{"formula": "Rb2ZnSiO4", "sg": "#82", "xc": "r²SCANh", "computed min. direct gap [eV]": 5.42, "calculated density [g/cm^3]": 4.41, "E_hull (compound itself excluded from the hull) [meV/atom]": -33}
{"formula": "MnFeO3(OH)", "sg": "#6", "xc": "r²SCAN+rVV10", "V/N [Å^3/atom]": 9}
{"formula": "K2AgZnF6", "sg": "#123", "xc": "r2SCAN", "E_form [eV atom⁻¹]": -2.4}
{"formula": "Ce2Ir5B2", "sg": "#166", "xc": "r2SCAN", "calculated density [g/cm^3]": 15.32, "E_hull (compound itself excluded from the hull) [meV/atom]": -22, "crystal binding energy relative to isolated atoms [eV atom⁻¹]": 7.03, "density of states at the Fermi level [per eV per atom]": 0.57}
{"formula": "UNiSi3", "sg": "#65", "xc": "r2SCAN", "total magnetic moment per atom [Bohr magnetons per atom]": 0.0}
{"formula": "Co2Al3F15", "sg": "#3", "xc": "r²SCAN+U", "total magnetic moment per atom [Bohr magnetons per atom]": 0.0}
{"formula": "Li4IrO4", "sg": "#87", "xc": "r2SCAN", "total magnetic moment per atom [Bohr magnetons per atom]": 0.0}
{"formula": "β-Y2NCl3", "xc": "HSE06", "computed min. direct gap [eV]": 3.76}